Computed values

r2SCAN+rVV10 gives Ca adatom on freestanding h-BN monolayer with a one-ring, six-atom pore, 6 rim atoms each bonded to one H (saddle-point geometry for through-sheet diffusion) a d_min(Ca–N) of 2.67 Å and an E_def of the sheet of 2.47 eV.